r²SCAN+rVV10 gives FeRuSi2 [P4/mmm] (remark: doubtful: it includes the strain energy of another functional's geometry) an enthalpy of mixing ΔH_mix from the Pm-3m end members FeSi and RuSi of 78.10 meV/atom.